Computed values

At the PBEsol level, Al4PAs2Sb [No. 8] (remark: without LO-TO splitting) shows an ω_max(Γ) of 407 cm⁻¹.